GeSb2Te4 (R-3m), (0001) surface, 12.9 Å film by GGA-PBE => surface energy 0.31 J/m²
WIrO$_{4}$(001) surface (P2$_{1}$/c, No. 14), 10.4 Å thick film by GGA-PBE => surface energy 0.74 J/m²
IrInBi (F-43m), (110) surface, 11.4 Å film by LDA => surface energy 0.97 J/m²
HfO$_{2}$ (hafnium oxide) (P4$_{2}$/nmc, No. 137), (100) surface, 5.4 Å thick film by GGA-PBE => surface energy 1.72 J/m²
Ni$_{2}$Cu$_{3}$(001) surface (Immm, No. 71), 6.2 Å thick film by EAM (force field) => surface energy 2.49 J/m²
half-Heusler NiMnSb (F-43m), (110) surface, 10.3 Å film by PET-OMat-S (machine-learned potential) => surface energy 1.20 J/m²
YAg$_{2}$(100) surface (I4/mmm, No. 139), 7.3 Å thick film by PW91 (remark: doubtful: it includes the strain energy of another functional's geometry) => surface energy 1.25 J/m²
Sc2Pt3Si2 (Pbam), (010) surface, 8.7 Å film by PET-MAD-S 1.6 (machine-learned potential) => surface energy 1.87 J/m²
CoPt$_{3}$Ni$_{2}$(110) surface (P4/mmm, No. 123), 5.7 Å thick film by LDA (remark: doubtful: it includes the strain energy of another functional's geometry) => surface energy 2.94 J/m²
Hf$_{2}$TiCN$_{2}$(010) surface (Imm2, No. 44), 6.8 Å thick film by PET-OMat-S (machine-learned potential) => surface energy 1.27 J/m²
NiAs-type SnCu (P63/mmc), (10-10) surface, 7.1 Å film by LDA (remark: doubtful: it includes the strain energy of another functional's geometry) => surface energy 1.02 J/m²
Fe$_{2}$CoNi(001) surface (Cmcm, No. 63), 6.1 Å thick film by r²SCAN (remark: doubtful: it includes the strain energy of another functional's geometry) => surface energy 2.19 J/m²
Na3I2Br (P-6m2), (11-20) surface, 8.6 Å film by PBE+D3(BJ) (remark: doubtful: it includes the strain energy of another functional's geometry) => surface energy 0.35 J/m²
NbSb$_{2}$ (niobium diantimonide) (C2/m, No. 12), (010) surface, 7.2 Å thick film by r²SCAN (remark: doubtful: it includes the strain energy of another functional's geometry) => surface energy 1.31 J/m²
TaWO$_{4}$(110) surface (I4$_{1}$md, No. 109), 4.9 Å thick film by r²SCAN (remark: doubtful: it includes the strain energy of another functional's geometry) => surface energy 1.68 J/m²
Zr$_{2}$Ti$_{3}$N$_{5}$(001) surface (C2/m, No. 12), 4.9 Å thick film by GGA-PBEsol => surface energy 2.20 J/m²